crystal	case	functional	remark	result
adsorbed NH3 on the (321) surface of molybdenum	1.11 nm² cell	RPBE//rev-vdW-DF2	at best metastable in rev-vdW-DF2	mean adsorption energy per adsorbate at 9.0 per nm² (negative values mean binding) -0.10 eV
adlayer of chd on Al-terminated RuAl(100)	1.07 nm² cell, chd: 1,3-cyclohexadiene	optB88-vdW//rev-vdW-DF2	not checked against measurements; at best metastable in rev-vdW-DF2; a forced packing, past saturation	mean adsorption energy per adsorbate at 4.7 per nm² (negative values mean binding) -0.09 eV
NiAl(110) slab with Al/Ni termination and a N(CH3)3 adsorbate layer	0.94 nm² cell	optB88-vdW//rev-vdW-DF2	not checked against measurements	mean adsorption energy per adsorbate at 1.1 per nm² (negative values mean binding) -1.09 eV; mean adsorption energy per adsorbate at 2.1 per nm² (negative values mean binding) -0.99 eV
adsorbed AlF on the (0001) surface of ruthenium	1.02 nm² cell	rev-vdW-DF2	not checked against measurements; lies above a mixture of thinner and denser layers in rev-vdW-DF2	mean adsorption energy per adsorbate at 3.9 per nm² (negative values mean binding) -3.21 eV; mean adsorption energy per adsorbate at 5.9 per nm² (negative values mean binding) -3.18 eV; mean adsorption energy per adsorbate at 9.8 per nm² (negative values mean binding) -3.23 eV
adlayer of AlCl on the Al-terminated (110) surface of Al3Ta	1.4 nm² cell	RPBE//rev-vdW-DF2	not checked against measurements; lies above a mixture of thinner and denser layers in rev-vdW-DF2	mean adsorption energy per adsorbate at 2.9 per nm² (negative values mean binding) -1.46 eV
adlayer of CH3 on the Si-terminated (111) surface of CoSi2	1.12 nm² cell	RPBE//rev-vdW-DF2	not checked against measurements; the surface itself rearranges; lies above a mixture of thinner and denser layers in rev-vdW-DF2; the thin slab's top layer has slid	mean adsorption energy per adsorbate at 5.4 per nm² (negative values mean binding) -1.91 eV
CO-covered Si-terminated tetragonal MoSi2(112)	1.24 nm² cell	RPBE//rev-vdW-DF2	not checked against measurements; the surface itself rearranges	mean adsorption energy per adsorbate at 6.5 per nm² (negative values mean binding) -0.24 eV; mean adsorption energy per adsorbate at 8.1 per nm² (negative values mean binding) -0.23 eV; mean adsorption energy per adsorbate at 9.7 per nm² (negative values mean binding) -0.16 eV
adsorbed CH3 on the (211) surface of rhodium	1.07 nm² cell	optB88-vdW//rev-vdW-DF2	-	mean adsorption energy per adsorbate at 10.3 per nm² (negative values mean binding) -1.79 eV
an adlayer of iPr-dad on Co(0001)	1.33 nm² cell, iPr-dad: 1,4-diisopropyl-1,4-diazabutadiene	rev-vdW-DF2	not checked against measurements	mean adsorption energy per adsorbate at 0.8 per nm² (negative values mean binding) -2.62 eV; mean adsorption energy per adsorbate at 1.5 per nm² (negative values mean binding) -2.54 eV; mean adsorption energy per adsorbate at 2.3 per nm² (negative values mean binding) -1.96 eV
layer of adsorbed C2H4 on the Si-terminated IrSi(011) slab (axes labelled so that b < a < c)	1.57 nm² cell	RPBE//rev-vdW-DF2	not checked against measurements	mean adsorption energy per adsorbate at 0.6 per nm² (negative values mean binding) -0.47 eV; mean adsorption energy per adsorbate at 4.4 per nm² (negative values mean binding) -0.51 eV; mean adsorption energy per adsorbate at 5.1 per nm² (negative values mean binding) -0.51 eV
adsorbed AlF on the (211) surface of iridium	1.09 nm² cell	RPBE//rev-vdW-DF2	not checked against measurements	mean adsorption energy per adsorbate at 0.9 per nm² (negative values mean binding) -3.65 eV; mean adsorption energy per adsorbate at 5.5 per nm² (negative values mean binding) -3.67 eV; mean adsorption energy per adsorbate at 6.4 per nm² (negative values mean binding) -3.57 eV; mean adsorption energy per adsorbate at 11.0 per nm² (negative values mean binding) -3.30 eV; mean adsorption energy per adsorbate at 11.9 per nm² (negative values mean binding) -3.20 eV; mean adsorption energy per adsorbate at 12.8 per nm² (negative values mean binding) -3.09 eV
layer of adsorbed C6H6 on silicon-terminated TiSi2 (111) with the C54 structure (Strukturbericht)	1.36 nm² cell	optB88-vdW//rev-vdW-DF2	not checked against measurements; the surface itself rearranges; a forced packing, past saturation	mean adsorption energy per adsorbate at 4.4 per nm² (negative values mean binding) 1.07 eV